Computed values

HF attack on cluster-modeled low-k organosilicate (Si(CH3)(OH)2-OSiH3) in water with Si-O bond rupture, 3 further explicit waters, etchant at 1 mol/L, associative path; ωB97M-V/SMD//B3LYP-D4 (remark: this method missed its lab check); gas-phase electronic energy component of the Gibbs free energy of activation at 25 °C -8.1 kJ mol⁻¹; solvation contribution to the Gibbs free energy of activation (implicit solvent, 25 °C) 14.5 kJ mol⁻¹; zero-point vibrational energy (ZPVE) contribution to the Gibbs energy of activation at 25 °C 11.7 kJ mol⁻¹; thermal enthalpy contribution to ΔG‡ at 25 °C -2.9 kJ mol⁻¹; −TΔS‡ at 25 °C 56.2 kJ mol⁻¹
the reaction cyclo[C(CH2CH3)(SiH3)CHCHCHCH]* → cyclo[C(CH2CH3)(SiH2)CHCHCHCH]* + H* on Ru/Si-terminated CsCl-type RuSi(110); RPBE//rev-vdW-DF2 (remark: it probably has a faster way to split); reaction barrier measured from the adsorbed reactant 0.30 eV; saddle-point energy with respect to the gaseous reactant -0.30 eV
isolated slab with 6 metal-atom layers built from bulk P21/c ZrO2 in the (-111) orientation, bare, doped with 2 Al for Zr and 1 O vacancy per 44 Å² cell, dopants in the second cation layer; PBEsol on r2SCAN+rVV10 geometries (remark: not checked against measurements); ΔE_sol vs. corundum and monoclinic ZrO2 1.013 eV per Al; E_vac offset change vs. undoped film (dopant-side face − far face) -0.20 eV
initially bare Si0.5Ge0.5(100), with buckled dimers (p(2×2)), after adsorbing 1.6 F per nm², reaction 1/2 F2(g) → F(surface), 1.23 nm² cell; (RPA+rSE)@PBEsol//r2SCAN+rVV10 (remark: r2SCAN+rVV10 missed its lab check on metals; one random arrangement of the alloy); mean energy of reaction for building up this coverage from zero -4.58 eV
aqueous cleavage of the Si-O bond of Si(CH2NH2)(OH)2-OSiH3 (a cluster model of a low-k film or a silane's monolayer) by water, 3 further explicit waters, in pure water, associative path; r2SCAN-D4/SMD//B3LYP-D4 (remark: this method missed its lab check); Gibbs free energy barrier at 25 °C (largest rise from the reactants or any preceding minimum) 52.5 kJ mol⁻¹; lg(k/s⁻¹) per bond from Eyring theory in pure H2O at 25 °C 3.6
parallel bilayer of ZrS2 on H-MoTe2 midway between AbA BcA and AbA CaB stacking, sites lettered from the bottom, anions in capitals, strained to a common lattice; optB86b-vdW (remark: not checked against measurements; rough, as the gap is nearly or fully closed; sensitive to the choice of valence shells); energy measured from the AbA BcA registry 31.47 meV per unit cell; van der Waals gap (distance between facing atomic planes) 3.281 Å
the reaction MoBr4* → MoBr3* + Br* on Mo/N-terminated β-Mo2N(001); harmonic transition-state theory on r2SCAN+rVV10//rev-vdW-DF2 (remark: the same calculation in rev-vdW-DF2 missed its lab check on barriers; it probably has a faster way to split; a reactant or product has no intact minimum); log10 of the reaction probability per incident gas molecule at 300 °C 0.0
amorphous Al2O3 on amorphous SiO2, O atom (bonded to 1 Si at 1.71 Å and 2 Al at 1.84 to 2.07 Å; 4.3 Å from the defect's centre; 0.9 Å into the amorphous Al2O3 from the interface) at an O vacancy (charge +2; 0.5 Å into the amorphous SiO2 from the interface) in a stack; r2SCAN ΔSCF on HSE06 geometries (remark: atoms' shifts narrowly missed their lab check; one small model of the interface); ΔBE(O 1s) vs. the interior mean of defect-free amorphous Al2O3 2.18 eV
As2Se3 (arsenic triselenide) (space group C2/m), Sn-on-Se substitution, on the 4i site with 3 As neighbours at a mean 2.64 Å, in the growth that favours it most, with chemical potentials relative to the elements of -0.92 eV for Sn and -0.2 eV for Se; r2SCAN+rVV10 with HSE06 band edges (remark: not checked against measurements); ΔE_f(q = 0) with the Fermi energy at the VBM 1.82 eV; ΔE_f(q = -1) with the Fermi energy at the VBM 2.46 eV; ΔE_f(q = -2) with the Fermi energy at the VBM 3.00 eV; ΔH_f (E_F = E_VBM + E_g/2) 1.82 eV
TaN (space group P-6m2), interstitial O, most stable site, O next to 3 Ta and 6 N, O taken from H2O with release of H2; PBEsol on rescaled r2SCAN geometries (remark: not checked against measurements); solution energy without ZPE correction 2.97 eV; impurity solution energy after r2SCAN zero-point correction 2.80 eV
polar orthorhombic (Pca21) Hf0.5Zr0.5O2 with Y on 6.25% of the cation sites and Ta on 6.25% of the cation sites, (001) film at +2% biaxial strain, one quasi-random Hf14Zr14Y2Ta2O64 cell, single domain, axis 1 the long one and 3 along the polarization as counted from fluorite; r2SCAN+rVV10 (remark: not checked against measurements); second-order elastic constant C11 234 GPa; second-order elastic constant C22 362 GPa; second-order elastic constant C33 347 GPa; second-order elastic constant C23 106 GPa; second-order elastic constant C13 63 GPa; second-order elastic constant C12 68 GPa
In2O3 with an amorphous structure, In atom (bonded to 6 O; 3.56 Å from the defect) at an O vacancy holding two H (charge +2; as one H on metal and a hydroxyl; the missing O was bonded to 4 In; nearest metals In at 1.9 Å, In at 2.2 Å, In at 2.3 Å, In at 2.5 Å and In at 3.7 Å); HSE06 on r2SCAN geometries (remark: such values missed their lab check, which had only other elements; a learned potential made the glass); indium-115 quadrupolar coupling C_Q 149 MHz
β-Si3N4(0001) surface with OH and NH densities of 6.0 and 6.0 nm⁻², respectively, reaction O-H* + Hf(NO3)4 → O-Hf(NO3)3* + HNO3, 1.50 nm² cell, gas at 10 Pa; transition-state theory on rev-vdW-DF2//r2SCAN+rVV10 (remark: this method missed its lab check on sticking probabilities; the slab has a lower form); log10 of the reverse rate constant in s⁻¹ at 250 °C 12.8; log10 of the reaction probability per surface collision at 250 °C -3.1
an isolated pair of neutral N and Ru atoms, lowest electronic state found, classical scattering by the repulsive part of the potential, N striking Ru at rest, by laboratory energy; scalar-relativistic r2SCAN (remark: not checked against measurements); nuclear stopping cross section at 114 eV 57.1 eV Å²; nuclear stopping cross section at 342 eV 109 eV Å²; nuclear stopping cross section at 1139 eV 183 eV Å²; nuclear stopping cross section at 3416 eV 245 eV Å²
wurtzite gallium nitride, complex of an Al-on-Ga substitution and a N self-interstitial, charge +1, spin 1, about Cs symmetry, nucleus: N with 1 N at 1.26 Å and 2 Ga at 1.96 Å, part of the defect and with the most spin; HSE06 hybrid DFT; a_iso(¹⁴N) 12.8 MHz; ¹⁴N anisotropic hyperfine constant b (A∥ = a + 2b) 13.1 MHz; ¹⁴N quadrupole coupling constant e²qQ/h 0.53 MHz; EFG asymmetry parameter η 0.65; atomic spin population (Voronoi partitioning) 0.816 electrons; s-projected spin magnetization within the atom's PAW sphere 0.019 electrons
CHC adsorbate on RuAl(100), Al-terminated; RPBE//rev-vdW-DF2 (remark: the same calculation in rev-vdW-DF2 missed its lab check); formation energy referenced to gas-phase CH4 and H2 3.94 eV
YNiAl4 intermetallic (space group Cmcm), r2SCAN structure, axes a < c < b; HSE06 hybrid DFT; ballistic conductance per unit area across the (001) plane 0.496 ×10¹⁵ S/m²; ballistic conductance per unit area across the (100) plane 0.544 ×10¹⁵ S/m²; ballistic conductance per unit area across the (010) plane 0.313 ×10¹⁵ S/m²; ballistic conductance per unit area across the (110) plane 0.531 ×10¹⁵ S/m²; ballistic conductance per unit area across the (101) plane 0.535 ×10¹⁵ S/m²; ballistic conductance per unit area across the (011) plane 0.466 ×10¹⁵ S/m²
a-In–Ga–Zn–O with cation ratio In:Ga:Zn = 1:1:4, O atom (bonded to 1 In, 1 Ga and 2 Zn; 2.67 Å from the defect) at interstitial H (charge +1; as a hydroxyl; nearest metals Zn at 2.3 Å, Zn at 2.4 Å, Zn at 2.4 Å, In at 2.5 Å and Zn at 2.6 Å); LAK on r2SCAN geometries (remark: such values missed their lab check; a learned potential made the glass; includes a lasting rearrangement of the glass); ¹⁷O quadrupole coupling C_Q (eQV_zz/h) 1.59 MHz
O_i in low-density a-InGaZnO4 (ρ = 4.75 g/cm³), at a site where it rests at charge 0 as a peroxide ion, with O bonded to Ga at 1.90 Å, In at 2.28 Å, and O bonded to Zn at 2.15 Å, In at 2.25 Å, In at 2.26 Å; HISS (remark: a learned potential made the glass; not checked against measurements, and a related check on crystals missed; a single hole may be bound too weakly; one site in one model; includes a lasting rearrangement of the glass); (-/2-) charge transition level below the CBM 1.86 eV; (-/2-) charge transition level above the VBM 1.60 eV
AlN(0001), with three F for every four top Al atoms, surface Al atom (bonded to 3 N and F; 1.9 Å below the adsorbate-free surface's top heavy atom; one of 2 alike) beside reacted SiCl4 (split into Cl3Si (on F) and Cl (on Al)), coverage 1.00 per nm²; r2SCAN+rVV10 (remark: the slab has an unscreened polarization field; other products may be lower); d_min(Al–N) 1.85 Å; largest bonded Al–N distance 1.86 Å; aluminum–fluorine bond length 1.90 Å
4H-silicon carbide, complex of a B-on-Si substitution and the C vacancy, 4H polytype, charge 0, spin 1/2, on the hexagonal site of C and the quasi-cubic site of Si, about Cs symmetry, nucleus: Si with 3 C at 1.88 to 1.93 Å, 3.11 Å from the atom with the most spin, mean of 2 alike; r2SCAN on HSE06 geometries; atomic spin population (Voronoi partitioning) 0.092 electrons
the sublimation Zn2(C6H19N4Si)2(Et)2(s) → Zn2(C6H19N4Si)2(Et)2(g) (C6H19N4Si has SMILES CN(C)[Si]([NH-])(N(C)C)N(C)C), molecular crystal, space group P21/c, 2 formula units per primitive cell; rev-vdW-DF2 (remark: this method missed its lab check on differences between like compounds; this functional's sublimation energies depend on the pseudopotentials); static energy of sublimation ΔE_sub, phonons and molecular vibrations excluded 162.3 kJ mol⁻¹; enthalpy of sublimation at 298 K, estimated as the static sublimation energy minus 2RT 157.3 kJ mol⁻¹; energy required to separate the crystal into isolated molecules frozen at their crystal geometry 167.4 kJ mol⁻¹; ΔE_intra (crystal conformation → relaxed gas-phase conformation) -5.1 kJ mol⁻¹
gas-phase dissociative ionization e⁻ + Fe(dmbd)(CO)2 → Fe(CO)2⁺ + dmbd + 2 e⁻, dmbd: 2,3-dimethylbutadiene; r2SCAN-D4//ωB97X-D3(BJ) (remark: not checked against measurements; a ground state's spin is unsure); thermodynamic threshold energy at 0 K 9.31 eV
O_i near the a-Al2O3/bixbyite In2O3(001) interface, 1.9 Å into the amorphous Al2O3 from interface 2, bonded to 2 Al + 1 In at charge +2, bonded to 4 Al at charge -2, Fermi level at the VBM of bixbyite In2O3, against O2 molecules; HSE06 hybrid DFT (remark: one site in one model; the defect moves or rebonds away from this site; its depth differs with its charge; a lower state of another sort isn't counted; not checked against measurements); formation energy, charge state +2 -0.27 eV
Mo(110)-(2×1)-O (θ = 1/2, 3-fold hollow sites), O atom (in OH; bonded to H, and to 3 Mo of the surface) of the adsorbed product of the step H2O → OH* + H* (H2O dissociates at a bond to H), coverage 0.89 per nm²; PBEsol ΔSCF on r2SCAN+rVV10 geometries (remark: not checked against measurements; the product may have lower forms); O 1s binding energy shift relative to O bonded to 2 H in gas-phase H2O, with the work function of the adsorbate-free surface added -2.49 eV
a free-standing (100) film of 4 cation layers cut from θ (C2/m) Al2O3, indexed on a 11.8 × 2.9 × 5.6 Å cell, bare; r2SCAN on r2SCAN+rVV10 geometries (remark: not checked against measurements); surface energy (mean of both faces) 0.79 J/m2; energy relative to the bulk α (corundum, R-3c) phase 256.3 meV per cation; energy of the crystal that it was cut from relative to the bulk α (corundum, R-3c) phase 54.6 meV per cation; absolute value of the vacuum-level discontinuity across the film 0.00 eV
α-cristobalite SiO2(101) with 4.9 single silanols per nm², etch step (*O)3Si(OH) + HBr(g) → (*O)3SiBr + H2O(g) (HBr replacing OH), 1.63 nm² cell; ωB97M-V//r2SCAN+rVV10 (remark: not checked against measurements); energy of adsorption before the reaction step (negative if bound) -0.27 eV; energy of the separated products relative to the separated reactants 0.36 eV; energy of reaction at the most favorable site found, from isolated reactants to desorbed products 0.25 eV; reaction energy with products still adsorbed, relative to the separated reactants -0.21 eV; reaction energy of the product desorption step 0.57 eV
polar o-Hf0.5Zr0.5O2 co-doped with cation-site Al (12.5%) and anion-site F (6.25%), stress-free, one quasi-random Hf14Zr14Al4O60F4 cell; DFT (PBEsol) (remark: not checked against measurements; a more distorted form of the stress-free polar phase is lower); ε_∞ (mean) 4.96
electron-attachment-induced cleavage of vapor-phase H2NO into neutral HNO and the atomic hydrogen anion; CCSD(T)//ωB97X-D3(BJ) (remark: not checked against measurements); thermodynamic threshold energy at 0 K 1.89 eV
polar orthorhombic (Pca21) HfO2 with La on 3.12% of the cation sites and Nb on 3.12% of the cation sites, stress-free, one quasi-random Hf30LaNbO64 cell, uniform polarization reversal through the tetragonal structure; HSE06 on r2SCAN+rVV10 geometries; computed band gap E_g (at the transition state) 4.93 eV
CaNiGe (calcium nickel germanide) (space group P4/nmm), r2SCAN structure; LAK + Boltzmann transport with a constant relaxation time (remark: the same calculation in r2SCAN missed its lab check on Hall coefficients for a constant mean free path; so anisotropic that a polycrystal's value can lie far from the mean); ordinary Hall effect (OHE) coefficient in a weak a-axis magnetic field at 295 K (negative for electrons) 2.04 ×10⁻¹⁰ m³/C; normal Hall coefficient at 295 K in a weak magnetic field parallel to c (negative for n-type conduction) 1.97 ×10⁻¹⁰ m³/C; direction-averaged ordinary low-field Hall coefficient R_H at 295 K (negative for electrons) 2.02 ×10⁻¹⁰ m³/C
product complex of the gas-phase protolysis Ru(EtCp)(dmpd) + HCl → Ru(EtCp)Cl + Hdmpd, singlet; Hdmpd: 2,4-dimethyl-1,3-pentadiene, dmpd: 2,4-dimethylpentadienyl; r2SCAN-D4//ωB97X-D3(BJ) (remark: not checked against measurements); enthalpy relative to the separated reactants at 298 K -69.7 kJ mol⁻¹